{"formula": "a-In–Ga–Zn–O with cation ratio In:Ga:Zn = 1:2:1", "case": "O atom (bonded to 1 In, 1 Ga and 1 Zn; 2.97 Å from the defect) at interstitial H (charge -1; as H on metal; nearest metals Zn at 1.8 Å, In at 1.9 Å, Zn at 2.8 Å, Ga at 3.0 Å and Zn at 3.2 Å)", "xc": "LAK on r²SCAN geometries", "remark": "such values missed their lab check; a learned potential made the glass; usually not the lowest form at this charge; includes a lasting rearrangement of the glass", "quadrupole coupling C_Q of ¹⁷O [MHz]": 5.75}
{"formula": "amorphous InGaZnO4", "case": "O atom (bonded to 1 In, 2 Ga and 1 Zn; 3.36 Å from the defect) at an O vacancy holding one H (charge +1; as H on metal; the missing O was bonded to 1 In, 1 Ga and 2 Zn; nearest metals Ga at 2.0 Å, Zn at 2.2 Å, Zn at 2.4 Å, In at 3.0 Å and Ga at 3.1 Å)", "xc": "r2SCAN", "remark": "such values missed their lab check; a learned potential made the glass; the sign means little, as η is near 1", "quadrupole coupling C_Q of ¹⁷O [MHz]": 1.96, "field-gradient asymmetry η": 0.92}
{"formula": "a-InZnO (In:Zn = 1:3)", "case": "O atom (bonded to 4 Zn; 3.58 Å from the defect) at interstitial H (charge -1; as H on metal; nearest metals Zn at 1.7 Å, Zn at 1.7 Å, In at 2.6 Å, Zn at 2.8 Å and Zn at 3.0 Å)", "xc": "LAK on r²SCAN geometries", "remark": "such values missed their lab check; a learned potential made the glass; usually not the lowest form at this charge; includes a lasting rearrangement of the glass", "quadrupole coupling C_Q of ¹⁷O [MHz]": 2.03}
{"formula": "a-Ga2O3", "case": "O atom (bonded to 3 Ga; 3.82 Å from the defect) at an O vacancy (charge 0; the missing O was bonded to 3 Ga; nearest metals Ga at 1.4 Å, Ga at 1.6 Å, Ga at 2.1 Å, Ga at 3.0 Å and Ga at 3.4 Å)", "xc": "r2SCAN", "remark": "such values missed their lab check; a learned potential made the glass", "quadrupole coupling C_Q of ¹⁷O [MHz]": 5.18, "field-gradient asymmetry η": 0.58}
{"formula": "a-In–Ga–Zn–O with cation ratio In:Ga:Zn = 4:2:3", "case": "O atom (bonded to 3 In; 2.87 Å from the defect) at interstitial H (charge -1; as H on metal; nearest metals In at 1.7 Å, In at 2.4 Å, In at 3.1 Å, Zn at 3.3 Å and Zn at 3.6 Å)", "xc": "HSE06 on r²SCAN geometries", "remark": "such values missed their lab check; a learned potential made the glass; usually not the lowest form at this charge", "quadrupole coupling C_Q of ¹⁷O [MHz]": 5.45}
{"formula": "amorphous In-Ga-Zn oxide (In:Ga:Zn = 10:1:1)", "case": "O atom (bonded to 4 In; 3.06 Å from the defect) at interstitial H (charge -1; as H on metal; nearest metals In at 1.8 Å, In at 1.8 Å, In at 3.2 Å, In at 3.3 Å and In at 3.5 Å)", "xc": "LAK on r²SCAN geometries", "remark": "such values missed their lab check; a learned potential made the glass; usually not the lowest form at this charge; includes a lasting rearrangement of the glass", "quadrupole coupling C_Q of ¹⁷O [MHz]": -2.64}
{"formula": "a-In–Ga–Zn–O with cation ratio In:Ga:Zn = 1:3:2", "case": "O atom (bonded to 1 Ga and 3 Zn at 1.86 to 2.07 Å), sample 5, generated by quenching, no defect introduced", "xc": "r²SCAN with semicore states", "remark": "such values missed their lab check; a learned potential made the glass", "quadrupole coupling C_Q of ¹⁷O [MHz]": -3.06}
{"formula": "a-In–Ga–Zn–O with cation ratio In:Ga:Zn = 2:1:1", "case": "O atom (bonded to 1 In and 2 Ga; 1.68 Å from the defect) at an O vacancy holding two H (charge +2; as one H on metal and a hydroxyl; the missing O was bonded to 1 In, 1 Ga and 2 Zn; nearest metals In at 1.8 Å, Zn at 2.0 Å, Zn at 2.2 Å, Ga at 2.4 Å and Zn at 3.6 Å)", "xc": "HSE06 on r²SCAN geometries", "remark": "such values missed their lab check; a learned potential made the glass", "quadrupole coupling C_Q of ¹⁷O [MHz]": -3.77}
{"formula": "amorphous In-Ga-Zn oxide (In:Ga:Zn = 1:1:4)", "case": "O atom (bonded to 1 In, 1 Ga and 1 Zn; to 2 In, 1 Ga and 1 Zn without the defect; 2.28 Å from the defect) at an O vacancy (charge +2; the missing O was bonded to 1 In, 1 Ga and 2 Zn; nearest metals Zn at 1.7 Å, Zn at 2.1 Å, Ga at 2.3 Å, In at 2.7 Å and Zn at 3.1 Å)", "xc": "r2SCAN", "remark": "such values missed their lab check; a learned potential made the glass; the sign means little, as η is near 1", "quadrupole coupling C_Q of ¹⁷O [MHz]": 3.64, "field-gradient asymmetry η": 0.93}
{"formula": "a-In–Ga–Zn–O with cation ratio In:Ga:Zn = 5:1:3", "case": "O atom (bonded to 1 Ga and 3 Zn; 3.28 Å from the defect) at an O vacancy (charge 0; the missing O was bonded to 1 Ga and 2 Zn; nearest metals Ga at 1.6 Å, Zn at 1.7 Å, Zn at 1.8 Å, In at 3.0 Å and Ga at 3.4 Å)", "xc": "r2SCAN", "remark": "such values missed their lab check; a learned potential made the glass", "quadrupole coupling C_Q of ¹⁷O [MHz]": -1.61, "field-gradient asymmetry η": 0.71}
{"formula": "a-In–Ga–Zn–O with cation ratio In:Ga:Zn = 1:4:1", "case": "O atom (bonded to 3 Ga; 2.23 Å from the defect) at an O vacancy holding one H (charge -1; as H on metal; the missing O was bonded to 3 Ga; nearest metals Ga at 1.5 Å, Ga at 1.6 Å, Ga at 2.1 Å, Ga at 2.7 Å and Ga at 3.4 Å)", "xc": "LAK on r²SCAN geometries", "remark": "such values missed their lab check; a learned potential made the glass; metals trap two of the electrons, and in HSE06 such forms are almost never as stable as charge +1", "quadrupole coupling C_Q of ¹⁷O [MHz]": 4.89}
{"formula": "a-In–Ga–Zn–O with cation ratio In:Ga:Zn = 3:1:1", "case": "O atom (bonded to 2 In and 1 Zn at 1.90 to 2.15 Å), sample 4, generated by quenching, no defect introduced", "xc": "LAK on r²SCAN geometries", "remark": "such values missed their lab check; a learned potential made the glass", "quadrupole coupling C_Q of ¹⁷O [MHz]": 4.33}